{"formula": "SrGa2As2", "sg": "P2/m", "xc": "Boltzmann equation in r²SCAN", "relative coherence contribution to the lattice thermal conductivity at 300 K (BTE, r2SCAN) [%]": 5.23, "max-to-min anisotropy ratio of the phonon thermal conductivity at 300 K from r²SCAN BTE calculations": 1.60, "r2SCAN BTE phonon thermal conductivity κ_ph in the direction of poorest heat conduction at 300 K [W/(m·K)]": 3.61, "average relative linewidth ⟨Γ/ω⟩ at 300 K from the r2SCAN phonon Boltzmann equation [%]": 1.06, "lattice thermal conductivity (κ_xx + κ_yy + κ_zz)/3 at 300 K (r2SCAN, BTE) [W/(m·K)]": 4.70}
{"formula": "Sc5SbSe4", "sg": "C2/m", "xc": "r2SCAN", "theoretical bandgap [eV]": 0.00}
{"formula": "antimony tritelluride (Sb2Te3)", "sg": "Pnma", "xc": "strained cells' levels (r²SCAN, without spin-orbit coupling)", "valence-band deformation potential [eV]": 3.1}
{"formula": "KNd(CO3)2", "sg": "Pmn21", "xc": "HSE06", "remark": "4f levels left out", "theoretical bandgap [eV]": 6.31}
{"formula": "Ni5Pt4", "sg": "I4/mmm", "xc": "r2SCAN", "largest atom-resolved magnetic moment [Bohr magnetons]": 1.01, "magnetization [T]": 0.59, "absolute DOS spin polarization at E_F [%]": 75, "ferromagnetic stabilization energy relative to the lowest competing magnetic order [meV per magnetic atom]": 14}
{"formula": "Fe3Co7", "sg": "C2/m", "case": "(101) surface", "xc": "r²SCAN+rVV10", "electron work function [eV]": 4.95}
{"formula": "CuSn2As3", "sg": "Cc", "xc": "r2SCAN", "volume per atom [Å^3/atom]": 25.6}
{"formula": "beta-GaS", "sg": "P63/mmc", "xc": "r²SCAN+rVV10", "lattice thermal conductivity along the most conductive direction at 300 K (BTE, r2SCAN) [W/(m·K)]": 40.82}